compound	case	functional	remark	result
half-monolayer O on Mo(110), (2×1) structure with O in threefold-coordinated hollow sites	one impact of a neutral 25 eV Kr atom, normal incidence, aimed 0.1 Å from the highest Mo atom, on a line passing 1.77 Å from an O 1.1 Å above the top and 1.78 Å from an O 1.1 Å above the top, slab at 0 K	r2SCAN molecular dynamics	one trajectory, not a mean	kinetic energy of the remaining atoms at the end of the simulation (393 fs) 5.51 eV; potential energy change at the end of the simulation (393 fs) 9.69 eV; dissipated energy E_diss from damping that mimics the surrounding solid (end of run, 393 fs) 6.61 eV
amorphous Al2O3 bearing F, in a rearranged configuration	one impact of a neutral 25 eV Ar atom, incidence along the surface normal, lateral distance 0.41 Å to the Al atom 1.6 Å below the top and 1.94 Å to the O atom 0.8 Å below the top, slab temperature 0 K	r2SCAN molecular dynamics	one trajectory, not a mean; a learned potential made the glass	kinetic energy of the remaining atoms at the end of the simulation (261 fs) 7.69 eV; potential energy change at the end of the simulation (261 fs) 7.99 eV; dissipated energy E_diss from damping that mimics the surrounding solid (end of run, 261 fs) 8.04 eV
monolayer WSe2	one impact of a neutral 25 eV Ar atom, normal incidence, impact parameter 0.51 Å to a topmost Se and 1.48 Å to W at 1.7 Å below the top, T = 0 K	r2SCAN molecular dynamics	one trajectory, not a mean	kinetic energy of the remaining atoms at the end of the simulation (373 fs) 4.94 eV; potential energy change at the end of the simulation (373 fs) 11.91 eV; dissipated energy E_diss from damping that mimics the surrounding solid (end of run, 373 fs) 1.08 eV
chlorine-terminated silicon (100) in the 2×1 reconstruction (one Cl at each end of every dimer)	one impact of a neutral 25 eV Kr atom, polar angle 0°, aim 0.1 Å from highest Si, trajectory clearing Cl at 1.9 Å above the top by 0.75 Å and Si at the top by 0.10 Å, T_slab = 0 K	r2SCAN molecular dynamics	one trajectory, not a mean	kinetic energy of the remaining atoms at the end of the simulation (629 fs) 5.09 eV; potential energy change at the end of the simulation (629 fs) 9.78 eV; dissipated energy E_diss from damping that mimics the surrounding solid (end of run, 629 fs) 8.86 eV
pristine W(100)	one impact of a neutral 15 eV He atom, 0 K slab, normal-incidence trajectory whose line lies 1.86 Å and 1.91 Å from two W atoms at the top	r2SCAN molecular dynamics	one trajectory, not a mean	kinetic energy of the remaining atoms at the end of the simulation (280 fs) 3.99 eV; potential energy change at the end of the simulation (280 fs) 9.53 eV; dissipated energy E_diss from damping that mimics the surrounding solid (end of run, 280 fs) 1.63 eV
Cl/Si0.5Ge0.5(100)-(2×1) at a coverage of 1 Cl per dimer atom	one impact of a neutral 15 eV Ar atom, polar angle 0°, aim 0.1 Å from highest Si, trajectory clearing Cl at 1.9 Å above the top by 0.64 Å and Si at the top by 0.10 Å, T_slab = 0 K	r2SCAN molecular dynamics	one trajectory, not a mean	kinetic energy of the remaining atoms at the end of the simulation (503 fs) 3.68 eV; potential energy change at the end of the simulation (503 fs) 6.92 eV; dissipated energy E_diss from damping that mimics the surrounding solid (end of run, 503 fs) 3.85 eV